compound, space group, system, theory, remark, result
isolated Co adatom on Ru(0001) with 25% Mn in the top layer, -, -, r2SCAN+rVV10, not checked against measurements; the program warned about an electronic state; the added element's arrangement is assumed, adatom migration barrier for hopping in the most favorable direction 0.534 eV
Rh, Fm-3m, "in shear on (111) along [1-10], other stresses relaxed", r²SCAN, -, true stress in shear at 1.4% strain 2.02 GPa; true stress in shear at 3.5% strain 4.96 GPa; true stress in shear at 7% strain 9.36 GPa; true stress in shear at 10.5% strain 12.7 GPa; true stress in shear at 12.2% strain 13.7 GPa; true stress in shear at 14% strain 14.1 GPa
bare Cu(100), -, "ordered monolayer of the thiol C12H26S (R-SH → RS* + ½ H2, R = dodecyl), 5.26 molecules per nm², 2 per cell", rev-vdW-DF2, this kind of calculation missed its lab check; without the metal adatoms that real thiolates bind; such tilts were far too large, "average cant angle of the tails, measured from the surface normal 28.5 degrees"
rutile TiO2/GeO2 (001) superlattice, -, "alternating 2 and 2 cation planes, zero stress", HSE06 on r2SCAN+rVV10 geometries, not checked against measurements, energy with respect to 0.5 rutile TiO2 + 0.5 rutile GeO2 124.7 meV per formula unit
β-Si3N4 (0001) with surface densities of 6.0 nm⁻² for NH2 and 6.0 nm⁻² for NH, -, "C atom (in C2H6Al; bonded to 3 H and Al; one of 2 alike) of the adsorbed product of the step N-H* + AlMe3 → N-AlMe2* + CH4, areal coverage of 0.67 per square nanometer", HSE06 ΔSCF on r2SCAN+rVV10 geometries, "its lab check passed, but had no case like this; the product may have lower forms", "E_B(C 1s) (adsorbate-free surface E_vac = 0, calibrated to one experimental line) 286.86 eV"
cubic nickel monoaluminide, Pm-3m, "ledge along [011] on the (100) surface terminated by the Al layer, unreconstructed, one layer high, from the vicinal (2 -1 1) surface with terraces 4.0 Å wide, second lowest-energy edge termination in PBEsol at midway chemical potentials, whose least coordinated atom is Ni with 8 neighbours, with 1 fewer Al atom per period than the crystal and its terraces would have, for the Al atom with 12 neighbours within 2.98 Å", GGA-PBEsol, -, outward displacement from the bulk position normal to the vicinal surface 0.11 Å; average relative bond-length change Δd/d_bulk 0.3 %
gas-phase reaction CH3CH(CH3)NH2 → CH3CHCH2 + NH3, -, -, transition-state theory on PBE0-D3(BJ) with Lindemann falloff, the same calculation in ωB97M-V missed its lab check on main-group rates, log10 k (s⁻¹) at 300 °C in 100 Pa N2 -11.9
gas-phase dissociation MoO2Cl2(NHMe2)⁺ (in loosely held pieces) → MoOCl2(NHMe2) + O⁺, -, -, ωB97M-V//ωB97X-D3(BJ), not checked against measurements; a ground state's spin is unsure, ΔE_diss(0 K) 10.48 eV
the reaction Ir(CH2CHCH2)2* → Ir(CH2CHCH2)* + CH2CHCH2* on Al/Ir-terminated IrAl(110), -, -, harmonic transition-state theory on r2SCAN+rVV10//rev-vdW-DF2, "the same calculation in rev-vdW-DF2 missed its lab check on barriers; a bond is so stretched that an adsorbate may be little more than its pieces; no saddle, and the path may rise further", log10 k_f(200 °C) in s⁻¹ 7.7; log10 k_f(300 °C) in s⁻¹ 8.6; log10 k_f(400 °C) in s⁻¹ 9.2
α-quartz silicon dioxide, P3221, "pair made of a P atom occupying a Si lattice site and an O monovacancy, charge 0, spin 1/2, about C1 symmetry, nucleus: P with 3 O at 1.60 to 1.64 Å, part of the defect, 2.62 Å from the atom with the most spin", PBEsol on HSE06 geometries, -, integrated spin magnetization in the atom's Voronoi volume 0.287 electrons
rock-salt AlN doped with 8.33 at.% La (cation basis), -, "relaxed lattice parameters and positions (zero stress), one Al44La4N48 SQS, no configurational averaging", GGA-PBEsol, the same calculation in r2SCAN+rVV10 missed its lab check, energy relative to the wurtzite-type (B4) structure 343.4 meV per formula unit
a-SiCN:H with 39 at.% H (modeled as Si36N22C28H54), -, "reaction Si-CH3 + H2S → Si-SH + CH4 of one molecule with one Si-CH3 bond, lowest identified by screening such bonds", rev-vdW-DF2 on r2SCAN+rVV10 geometries, "barely checked against measurements; the glass is a bond-switching model; probably about 0.2 eV too low, to judge by coupled cluster on molecules; a higher saddle may lie on the way", TS energy (relative to the isolated molecule and bare glass) 1.25 eV
AlF3 in amorphous form, -, "ligand transfer F* + HCl → Cl* + HF, which hands Cl to a top Al atom (originally bonded to 5 F), 1.39 nm^2 surface supercell", ωB97M-V//r2SCAN+rVV10, not checked against measurements; one site of one small amorphous model, "adsorption energy before reaction (negative if bound) -0.76 eV; energy of the separated products relative to the separated reactants 0.30 eV; energy of reaction from the isolated reactants to the adsorbed products, without desorption 0.11 eV; energy change on desorption of the gaseous product 0.18 eV"
"Dy-doped layered hexagonal AlN (8.33% of cation sites, layers held flat)", -, "relaxed lattice parameters and positions (zero stress), one Al44Dy4N48 SQS, no configurational averaging", r2SCAN+rVV10, not checked against measurements, a 3.349 Å; c-axis length 4.248 Å
Ba-substituted polar orthorhombic HfO2 with Ba on 6.25% of cation sites and 3.12% of the O sites vacant to compensate it, -, "cell relaxed to zero stress, single Hf30Ba2O62 SQS, all units switched together through Pbcm, oxygen penetrating the cation planes", DFT-LDA, not checked against measurements, "ferroelectric switching barrier 137.0 meV per formula unit; energy of the switched state relative to the initial state, with the dopant sites unchanged 0.0 meV per formula unit; P_s along c (ΔP/2) 61.0 μC/cm²"
amorphous InGaZnO_x (In/Ga/Zn molar ratio 1/3/2), -, "Zn atom (bonded to 4 O; 3.87 Å from the defect) at an O vacancy holding one H (charge +1; as H on metal; the missing O was bonded to 1 In and 2 Ga; nearest metals Ga at 1.9 Å, Ga at 1.9 Å, In at 2.7 Å, Zn at 3.4 Å and In at 3.5 Å)", LAK on r2SCAN geometries, such values missed their lab check; a learned potential made the glass, QCC C_Q for Zn-67 -28.2 MHz
gaseous α-terpinene, -, "name: 1-isopropyl-4-methyl-1,3-cyclohexadiene", ωB97X-D3(BJ), -, shortest bond distance r(C–H) 1.093 Å; longest C–H bond distance 1.108 Å; minimum bond length d_min(C–C) 1.344 Å; longest bond distance R(C–C) 1.538 Å
F⁻ + SnF2Cl⁺ ion-pair channel of gas-phase SnF3Cl under electron impact, -, -, ωB97M-V//ωB97X-D3(BJ), not checked against measurements, thermochemical threshold at 0 K 10.75 eV
zinc-blende GeSi, F-43m, "interstitial Co, in the growth that favours it most, with chemical potentials relative to the elements of -1.23 eV for Co", r2SCAN with HSE06 band edges, a lower state may be missing; not checked against measurements, formation energy E_f of the defect with charge +1 for a Fermi level at the top of the valence band 2.34 eV; formation energy E_f of the defect with charge 0 for a Fermi level at the top of the valence band 3.13 eV; formation energy E_f of the defect with charge -1 for a Fermi level at the top of the valence band 4.15 eV; defect formation enthalpy with the Fermi energy at midgap 2.89 eV
diamond cubic silicon, -, "vanadium substitutional, net charge: -1, unpaired electrons: 2, free-carrier scattering omitted", PBEsol (partly with r2SCAN force constants) + T-matrix and Boltzmann transport, "the same calculation in r2SCAN missed its lab check on dopants that give free carriers; leaves out scattering by the defect's spin or reorientation; from a small supercell, whose images affect the defect strongly", critical defect concentration for a 10% drop in κ_L at room temperature 4.7e+18 cm⁻³; critical defect concentration for a 50% drop in κ_L at room temperature 1.1e+20 cm⁻³
wurtzite-type AlN with lutetium substituted on 33.3% of the cation sites, -, "relaxed lattice parameters and positions (zero stress), one Al32Lu16N48 SQS, no configurational averaging", DFT-LDA, -, v_L along c at constant D 6.48 km s⁻¹
monoclinic HfO2, P21/c, "Al on Hf's site next to a vacancy of O, charge +1, on the O site with 3 Hf at 2.04 to 2.14 Å, atom: Hf with 6 O at 2.02 to 2.20 Å, 2.3 Å from the defect", HSE06 ΔSCF on r2SCAN geometries, "such values missed their lab check, which had only other elements; the frozen core may make Hf's shifts 10 to 20% too large", Hf 4f core-level shift (CLS) referenced to the ideal bulk crystal 0.48 eV
gaseous GaMeF, -, name: fluoro(methyl)gallium, B2GP-PLYP-D3(BJ)//ωB97X-D3(BJ), not checked against measurements, vertical IE 8.34 eV; adiabatic ionisation energy 7.25 eV; vertical electron affinity 1.23 eV; electron affinity E(optimized neutral) − E(optimized anion) 1.59 eV; vertical photodetachment energy of the anion 1.82 eV
cubic zirconium mononitride, Fm-3m, "unsupported 1.37-nm-thick nanosheet with (100) faces, made, 6 monolayers, 300 K, transport along [011], projected onto atomic spheres", r²SCAN, -, relative contribution of atomic layer 1 from the top (zirconium and nitrogen) to the ballistic conductance 14.6 %; relative contribution of atomic layer 2 from the top (zirconium and nitrogen) to the ballistic conductance 19.7 %; relative contribution of atomic layer 3 from the top (zirconium and nitrogen) to the ballistic conductance 15.8 %
dissociation of adsorbed SiFCH3 into SiCH3* and F* on Si-terminated t-WSi2(112) (tetragonal), -, -, rev-vdW-DF2, not checked against measurements, "surface reaction energy ΔE, each adsorbate in its own cell -0.29 eV"
interstitial H near the a-HfO2/a-In3GaZn2O8 interface, -, "within amorphous In3GaZn2O8, 3.6 Å off interface 2, attached to 1 O in charge state q = +1, to 1 Ga and 1 In in charge state q = -1, electron chemical potential at the VBM of a-In3GaZn2O8, H2 molecules as reference", HSE, one site in one model; its depth differs with its charge; not checked against measurements, formation energy (q = -1) 3.90 eV
orthorhombic BiCu, Pmma, r2SCAN-optimized geometry with lattice parameters b < a < c, r2SCAN + Boltzmann transport with a constant relaxation time, "this method missed its lab check on Hall coefficients for a constant mean free path; without dispersion, so weakly bound layers or chains may lie too far apart; so anisotropic that a polycrystal's value can lie far from the mean", ordinary low-field Hall coefficient R_H for B ∥ a at 295 K (negative for electrons) 3.15 ×10⁻¹⁰ m³/C; initial slope dρ_H/dB of the ordinary Hall resistivity for B ∥ b at 295 K (negative if electron-like) -7.84 ×10⁻¹⁰ m³/C; ordinary part of the weak-field Hall coefficient at 295 K for H//c (R_H < 0 if electron-like) 0.850 ×10⁻¹⁰ m³/C; orientationally averaged weak-field ordinary Hall coefficient at 295 K -1.28 ×10⁻¹⁰ m³/C
Ru adatom on free-standing graphene with a hexavacancy (one six-membered ring missing) whose 6 rim atoms are replaced by O, -, in its adsorbed configuration, r2SCAN+rVV10, -, Ru Bader charge 0.80 e; Hirshfeld spin moment of Ru 1.03 μB; M_tot 2 μB; distance of closest approach between Ru and C atoms 1.90 Å; distance of closest approach between Ru and O atoms 1.92 Å
Al-doped monoclinic Hf0.5Zr0.5O2 (P21/c) with Al on 6.25% of cation sites and charge-compensating vacancies on 1.56% of O sites, -, "coherent with the (001) plane of the polar phase at -1% biaxial strain, in its own most stable orientation, one SQS supercell (Hf15Zr15Al2O63)", r2SCAN+rVV10, not checked against measurements, "orientationally averaged static dielectric constant, clamped cell 17.9; static permittivity normal to the film at fixed strain, with its long axis along the film's normal and its twofold axis in the film's plane 15.5; mean optical dielectric constant 4.65; lowest principal static dielectric constant at constant strain 15.0; median principal value of the static relative permittivity tensor, constant strain 18.8; largest principal low-frequency dielectric constant, clamped (fixed strain) 19.8"
amorphous InGaZnO_x (In/Ga/Zn molar ratio 2/1/1), -, "O atom (neighbours Zn at 1.92 Å (which has 4 O), Zn at 1.95 Å (4 O), In at 2.15 Å (6 O), Ga at 2.19 Å (5 O); 3.09 Å from the defect) at an O vacancy holding one H (charge +1; as H on metal; the missing O was bonded to 1 Ga and 2 Zn; nearest metals Ga at 1.9 Å, Zn at 2.0 Å, Zn at 2.8 Å, Zn at 3.0 Å and Zn at 3.3 Å)", LAK ΔSCF on r2SCAN geometries, "not checked against measurements; a learned potential made the glass; without the cell's charged background, about 0.2 eV higher per unit of positive charge", O 1s core-level shift (CLS) from the mean O binding energy in the pristine film -0.20 eV
amorphous TiO2 network, -, "reaction Ti-O + HF → Ti-F + H-O of one molecule with one Ti-O bond, post-reaction configuration for one typical 2.17 Å bond, original first shell of the attacked Ti: 6 O, of the leaving O: 3 Ti at 102° and 112° to the bond", r2SCAN+rVV10, a learned potential made the glass; other bonds change too; the molecule splits at another bond first; the attacked bond doesn't fully break, QTAIM charge of the attacked Ti center 2.33 e; Bader charge on the leaving O atom -1.32 e; Bader charge of the fluorine from the molecule -0.74 e; atoms-in-molecules (AIM) net charge of the transferred hydrogen 0.65 e
the reaction cyclo[CH(SiH2)CHCHCHCH]* → (Cp)* + SiH2* on Si-terminated TiSi(210) (axes b < c < a), -, -, harmonic transition-state theory on optB88-vdW//rev-vdW-DF2, the same calculation in rev-vdW-DF2 missed its lab check on barriers; the saddle is mainly another motion than the bond's breaking, "log10 k_f(200 °C) in s⁻¹ 7.8; log10 k_f(300 °C) in s⁻¹ 8.6; log10 k_f(400 °C) in s⁻¹ 9.3; lg(k_rev/s⁻¹) at 300 °C, site-normalised, unit coverages 4.1"